{"compound": "O vacancy close to the Si(001)/Si4O5N2 interface", "system": "0.3 Å into the amorphous Si4O5N2 from interface 1, total charge 0, reaction: Si-Si + H2O → Si-OH + H-Si", "method": "r2SCAN+rVV10", "remark": "one path at one site in one model; an end point may not be fully relaxed; more than one step, with one saddle converged; not checked against measurements", "energy of the transition state relative to the neutral site alone and H2O in the gas [eV]": 1.29}
{"compound": "near-interface regular Al–O bond, a-Al2O3 on a-InGaZn4O7", "system": "2.9 Å into the amorphous Al2O3 from interface 1, total charge 0, reaction: Al-O + H2O → Al-OH + H-O", "method": "r2SCAN+rVV10", "remark": "one path at one site in one model; the bonds that change differ from those named; more than one step, with one saddle converged; not checked against measurements", "energy of the transition state relative to the neutral site alone and H2O in the gas [eV]": 1.22}
{"compound": "regular Si-O bond near the interface of SiO2 on the polar faces of GaN", "system": "1.3 Å into the amorphous SiO2 from interface 1, the Ga face, (0001), of GaN against SiO2, total charge 0, reaction: Si-O + H2O → Si-OH + H-O", "method": "RPBE", "remark": "one path at one site in one model; an end point may not be fully relaxed; more than one step, with one saddle converged; not checked against measurements", "energy of the transition state relative to the neutral site alone and H2O in the gas [eV]": 1.48}
{"compound": "O vacancy in the near-interface region of SiO2 on polar-face 4H-SiC", "system": "0.9 Å into the amorphous SiO2 from interface 1, the Si face, (0001), of 4H-SiC against SiO2, total charge 0, reaction: Si-Si + H2O → Si-OH + H-Si", "method": "r2SCAN", "remark": "one path at one site in one model; the bonds that change differ from those named; an end point may not be fully relaxed; more than one step, with one saddle converged; not checked against measurements", "energy of the transition state relative to the neutral site alone and H2O in the gas [eV]": 1.57}